Calculated properties

monoclinic ZrO2, Ge_Zr-Si_Zr pair, C1 geometry, q = -2 by HSE06 at r2SCAN's lattice (remark: the structure may be metastable in r2SCAN) => mean Si–O distance (defect Si to 4 O neighbours) 1.643 Å